First-principles data

With r²SCAN+rVV10, we obtain for a free-standing ZrO2 slab (parent phase: polar orthorhombic Pca21, orientation: (110), cation layers: 8) (polar along c, each face carrying 3 NH3 per 37 Å² surface cell) (remark: not checked against measurements) a mean cation Bader charge in cation layer 1 (counted from the surface, mean of both faces) of 2.64 e, a mean cation Bader charge in cation layer 2 (counted from the surface, mean of both faces) of 2.67 e, a mean cation Bader charge in cation layer 3 (counted from the surface, mean of both faces) of 2.68 e and a mean cation Bader charge in cation layer 4 (counted from the surface, mean of both faces) of 2.68 e.

Calculations on a free-standing HfO2 slab (parent phase: polar orthorhombic Pca21, orientation: (011), cation layers: 10) (polar c axis, bare surfaces) with r²SCAN+rVV10 (remark: not checked against measurements; it may have no barrier to the lower form; only metastable) yield a mean cation Bader charge in cation layer 1 (counted from the polarization's positive face) of 2.58 e, a mean cation Bader charge in cation layer 2 (counted from the polarization's positive face) of 2.65 e, a mean cation Bader charge in cation layer 3 (counted from the polarization's positive face) of 2.65 e, a mean cation Bader charge in cation layer 4 (counted from the polarization's positive face) of 2.66 e, a mean cation Bader charge in cation layer 5 (counted from the polarization's positive face) of 2.66 e and a mean cation Bader charge in cation layer 6 (counted from the polarization's positive face) of 2.66 e.

Calculations on a free-standing (010) slab of nonpolar orthorhombic (Pbcn) Hf0.5Zr0.5O2 with 6 cation layers (indices based on a 4.9 × 5.7 × 5.2 Å unit cell, layered Hf/Zr ordering, bare surfaces) with r²SCAN+rVV10 (remark: not checked against measurements) yield a mean cation Bader charge in cation layer 1 (counted from the face with the higher vacuum level) of 2.60 e, a mean cation Bader charge in cation layer 2 (counted from the face with the higher vacuum level) of 2.67 e, a mean cation Bader charge in cation layer 3 (counted from the face with the higher vacuum level) of 2.68 e, a mean cation Bader charge in cation layer 4 (counted from the face with the higher vacuum level) of 2.68 e, a mean cation Bader charge in cation layer 5 (counted from the face with the higher vacuum level) of 2.67 e and a mean cation Bader charge in cation layer 6 (counted from the face with the higher vacuum level) of 2.60 e.

Calculations on free-standing TiO2 in the rutile structure (P42/mnm, (110) slab, thickness = 4 cation layers) (2×1 cell, with 2 × (O replaced by 2 F) on each face per 38 Å² cell) with r²SCAN+rVV10 (remark: not checked against measurements) yield a mean cation Bader charge in cation layer 1 (counted from the surface, mean of both faces) of 2.39 e and a mean cation Bader charge in cation layer 2 (counted from the surface, mean of both faces) of 2.36 e.

Calculations on the 12-cation-layer α-Al2O3(10-10) slab (corundum, R-3c) in vacuum (indexing cell 4.8 × 4.8 × 13.0 Å, biaxial strain: +2%, adsorbates: none) with r²SCAN+rVV10 (remark: not checked against measurements) yield a mean cation Bader charge in cation layer 1 (counted from the surface, mean of both faces) of 2.47 e, a mean cation Bader charge in cation layer 2 (counted from the surface, mean of both faces) of 2.52 e, a mean cation Bader charge in cation layer 3 (counted from the surface, mean of both faces) of 2.52 e, a mean cation Bader charge in cation layer 4 (counted from the surface, mean of both faces) of 2.52 e, a mean cation Bader charge in cation layer 5 (counted from the surface, mean of both faces) of 2.52 e and a mean cation Bader charge in cation layer 6 (counted from the surface, mean of both faces) of 2.52 e.